* amorphous InGaZnO4 of low density (4.75 g/cm³), In atom (neighbours O at 2.07, 2.15 and 2.23 Å; nearest metal Zn at 3.19 Å; 2.91 Å from the defect) with the most spin in its sphere at an O vacancy holding one H (charge 0; as H on metal; the missing O was bonded to 2 In, 1 Ga and 1 Zn; nearest metals Zn at 2.0 Å, Ga at 2.2 Å, In at 2.6 Å, In at 2.9 Å and Ga at 3.2 Å): HSE06 on r2SCAN geometries (remark: a learned potential made the glass; this form is never the stable one in HSE06) s contribution to the local spin moment in the PAW sphere 0.252 electrons, np↑ − np↓ within the atomic PAW sphere 0.084 electrons, local d spin magnetization in the PAW sphere 0.004 electrons